Hf$_3$Sr$_2$N$_5$ [R$\bar{3}$m] / r²SCAN / net magnetization 0.00 μB per atom
Tb$_2$BaSe$_4$ [Pnma] / the study of doping limits (r2SCAN, against HSE06's band edges) / E$_{pin}$(p-type) − E$_{VBM}$ -0.49 eV / n-type Fermi-level limit below E$_C$ -0.84 eV / larger of the doping-limit offsets E$_C$ − E$_{lim}$(n) and E$_{lim}$(p) − E$_V$ -0.49 eV
Re$_5$Ca$_3$O$_{20}$ [I$\bar{4}$] / r²SCAN / E$_f$ -2.17 eV atom⁻¹
AlGdSrO$_4$ [Cmcm] / r²SCAN / E$_f$ -3.40 eV atom⁻¹
PtY$_2$Te$_2$ [Pnma] / r2SCAN+rVV10 / net magnetization 0.00 μB per atom
PdBaSi [P2$_1$3] / GGA-PBEsol / V/N 24.3 Å3/atom
Zr$_{12}$Hf$_9$N$_{22}$ [R$\bar{3}$m] / r²SCAN / E$_f$ -1.91 eV atom⁻¹
B3ON2F [Pnma] / HSE / calculated band gap 6.43 eV
Cu$_2$AgSe$_2$ [P$\bar{4}$2$_1$m] / r²SCAN / E$_f$ -0.16 eV atom⁻¹
MgCu$_2$Ba$_3$Li$_2$Ge$_2$SiS$_{12}$ [P1] / HSE / calculated band gap 3.20 eV
MnPtI4 [P42/mcm], (210) surface / r2SCAN+U+rVV10 (remark: perhaps lowered by a distortion) / surface energy γ 0.05 J/m2
Ag2BeGeS4 [Pc] / HSE / calculated smallest direct band-gap energy E$_g$,dir 2.76 eV / calculated band gap including spin-orbit coupling 2.75 eV / ρ 4.42 g/cm³ / formation energy with respect to competing phases 2 meV/atom
GaPtNi$_2$ [Cmcm] / r²SCAN / V/N 12.5 Å3/atom
InLi$_2$BS$_4$ [Pc] / HSE / E$_f$ -0.96 eV atom⁻¹
VHf$_4$Cr$_6$MnO$_{32}$ [Cm] / r2SCAN+rVV10 / B$_0$ 32 GPa
Sc2ZrGe3 [Cmcm] / r²SCAN / net magnetization 0.00 μB per atom